Simulation summary

Cs4HClBr2 (P2/m), S substituting for Cl, 1 in 4 by hybrid DFT (HSE06) => calculated widest gap in the density of states around EF 3.267 eV, calculated highest occupied to lowest unoccupied eigenvalue gap 0.886 eV, total spin moment per cell 1 μ_B, largest local spin magnetic moment μ_spin 0.897 μ_B
CuAlSeS (Cc) by PET-OMat-S (machine-learned potential) => θD^el 337.1 K